First-principles data

one silver atom on a suspended hexagonal BN single layer with a four-atom nanopore centred on a missing B site, its three neighbours also missing, adsorption configuration, supercell of 68 atoms excluding the adatom / r2SCAN+rVV10 / highest occupied level relative to vacuum on the atom side: -3.61 eV / LUMO level, with the atom-side vacuum level as zero: -2.66 eV
an isolated pair of neutral Mg and Zn atoms, lowest electronic state found, relative to the separate atoms / scalar-relativistic LDA (remark: not checked against measurements) / two-body interaction energy at 1.8 Å separation: 3.555 eV / two-body interaction energy at 2 Å separation: 1.733 eV / two-body interaction energy at 2.2 Å separation: 0.742 eV / two-body interaction energy at 2.4 Å separation: 0.217 eV / two-body interaction energy at 2.6 Å separation: -0.046 eV / two-body interaction energy at 2.8 Å separation: -0.165 eV
dissociation of SiI2N(C(CH3)(NCH3))(CH3)* into Me-amd* and SiI2* on the Si-terminated (011) surface of MnP-type RhSi (axes b < a < c), Me-amd: N,N'-dimethylacetamidinate / RPBE//rev-vdW-DF2 / intrinsic activation energy of the surface step, from the adsorbed reactant: 0.53 eV
the reaction MoOBr2* → MoOBr* + Br* on Mo(111) / r2SCAN+rVV10//rev-vdW-DF2 (remark: this method puts whole depositions too far uphill) / reaction energy E_rxn, non-interacting separate adsorbates: -0.33 eV